Simulation summary

Crystal & Space group & Case & Theory & Remark & ΔE_sub [eV] \\
\hline
SbAsS₃ & Pnma & Br replacing S (2-fold site), 1 in every 24 substituted & rVV10 & doubtful & 0.1 \\
CsInBr₃ & R-3 & Al replacing In (site 1 of 2), 1 in every 6 substituted & HSE06 & doubtful: it includes the strain energy of another functional's geometry & -0.9 \\